Simulation summary

| Crystal | Space group | Theory | Result |
|---|---|---|---|
| NaTl₃Ga₂I₆ | C2/m, #12 | r2SCAN+rVV10 | mean Bader charge (Na) 0.87 e; mean Bader charge (Tl) 0.58 e; mean Bader charge (Ga) 0.56 e; mean Bader charge (I) -0.62 e |
| Mg₂Ni₄C | I4₁/amd, #141 | r²SCAN | width of hyperbolic range 0.00 eV; mean interband ε2 from 800 to 2500 nm 41 |
| Sc6As3TeS2 | C2/m | r²SCAN | states at the Fermi level per eV per atom of its element (Sc 3d) 0.67; states at the Fermi level per eV per atom of its element (As 4s) 0.003; states at the Fermi level per eV per atom of its element (As 4p) 0.062; states at the Fermi level per eV per atom of its element (Te 5s) 0.003; states at the Fermi level per eV per atom of its element (Te 5p) 0.085; states at the Fermi level per eV per atom of its element (S 3p) 0.052 |
| Cs2LiCo(CN)6 | Fm-3m | r²SCAN | field gradient's asymmetry (N) 0.00; quadrupole coupling size (N) 3.85 MHz; highest NQR line (N) 2.89 MHz |
| Rb2Cu2MnCl6 | C2/m | r2SCAN+U+rVV10 | mean electron mass 0.47 m_e |
| CaAg2SnF8 | P2/m | r²SCAN | nearest neighbours (Sn–F) 1.97 Å; nearest neighbours (Ca–F) 2.24 Å; nearest neighbours (Ag–F) 2.36 Å |
| NaFeTiS3 | P21/m | r²SCAN | electron density of states mass 1.6 m_e; effective density of conduction states at 300 K 5.2e+19 per cm³; distance to the next conduction band of its spin 0.15 eV; hole mass 4.5 m_e; hole density of states mass 6.2 m_e; effective density of valence states at 300 K 3.9e+20 per cm³ |
| dibarium diphosphate (Ba₂P₂O₇) | Amm2, #38 | r²SCAN | mean Bader basin volume (Ba) 25.1 Å³; mean Bader basin volume (P) 2.9 Å³; mean Bader basin volume (O) 16.9 Å³ |
| Rb₃Cu₃As₂ | R3̄m, #166 | r2SCAN + SOC | valence spin splitting 0.00 meV; valence spin splitting coefficient α 0.00 eV Å; conduction spin splitting 0.00 meV; conduction spin splitting coefficient α 0.00 eV Å |
| ZnGa₂Al₄ | R3̄m, #166 | r²SCAN | interband ε2 (0.5 eV) 184; interband ε2 (0.75 eV) 122; interband ε2 (1 eV) 62; interband ε2 (1.25 eV) 45; interband ε2 (1.5 eV) 39; interband ε2 (2 eV) 23 |
| LaNiRhSnAs | P4/nmm, #129 | r²SCAN | interband ε2 (3 eV) 10; interband ε2 (5 eV) 7.6 |
| NiAlSi | Pnma, #62 | r²SCAN | energy of formation -0.5 eV/atom |